First-principles data

DFT (r2SCAN) run on Pt9In2Bi in P4/mmm, As substituting for Bi, 1 in 4 finished: ΔE_sub = 0.14 eV
DFT-PBEsol run on Cs2ThI6 in P-3m1, bromine incorporated on the iodine sublattice, substituted fraction x = 1/18 finished: ΔE_sub = -0.52 eV
r2SCAN+D3(BJ)-ATM+SOC run on HfZrMoRh in P4mm, Pd substituting for Rh, 1 in 8 (remark: doubtful: it includes the strain energy of another functional's geometry) finished: ΔE_sub = 0.30 eV
DFT (r2SCAN) run on four-layer hexagonal BaRuO3, iron incorporated on the ruthenium sublattice, substituted fraction x = 1/8 (remark: doubtful: the cells may be in different spin or electronic states, so their differences needn't come from the stated change) finished: ΔE_sub = -2.41 eV
DFT (r2SCAN) run on Zr6C2N in P-31m, niobium incorporated on the zirconium sublattice, substituted fraction x = 1/18 (remark: doubtful: the cells may differ in a second way, such as a distortion that only some of them made, so their differences needn't come from the stated change) finished: ΔE_sub = 0.47 eV
r2SCAN+rVV10 run on CoSi4 in I4/mmm, zinc incorporated on the cobalt sublattice, substituted fraction x = 1/5 finished: ΔE_sub = 3.87 eV
rVV10 run on Ti2MnSe6 in C2/m, In substituting for Ti, 1 in 6 finished: ΔE_sub = 2.86 eV
hybrid DFT (HSE06) run on SnSi4CGe4 in I-4m2, phosphorus incorporated on the carbon sublattice, substituted fraction x = 1/5 finished: ΔE_sub = -3.30 eV
DFT-PBEsol run on Ag2ZnAsS4 in I-4, Si substituting for As, 1 in 4 finished: ΔE_sub = -2.42 eV
MACE-MPA-0 (machine-learned potential) run on ordered Sn0.3Ge0.1Si0.6 in R3m, indium incorporated on the tin sublattice (site 2 of 3), substituted fraction x = 1/12 finished: ΔE_sub = 0.34 eV
vdW-DF-C09 run on Co3Si7 in Im-3m, gallium incorporated on the silicon sublattice (4-fold site), substituted fraction x = 1/28 (remark: doubtful: it includes the strain energy of another functional's geometry) finished: ΔE_sub = -0.05 eV
hybrid DFT (HSE06) run on Pb3SSe2 in C2/c, chlorine incorporated on the sulfur sublattice, substituted fraction x = 1/6 (remark: doubtful: it includes the strain energy of another functional's geometry) finished: ΔE_sub = -0.25 eV
DFT (r2SCAN) run on Y4SeS2 in R-3m, Br substituting for S, 1 in 8 finished: ΔE_sub = 2.41 eV
optB88-vdW run on Ba2Cu2Cd2S5 in C2/m, zinc incorporated on the copper sublattice, substituted fraction x = 1/6 (remark: doubtful: it includes the strain energy of another functional's geometry) finished: ΔE_sub = 0.30 eV
DFT-PBEsol run on NiWO4 in P2/c, Ga substituting for W, 1 in 4 (remark: not the ground state) finished: ΔE_sub = 4.15 eV
hybrid DFT (HSE06) run on MnAl6 in Cmcm, silver incorporated on the manganese sublattice, substituted fraction x = 1/6 finished: ΔE_sub = 0.43 eV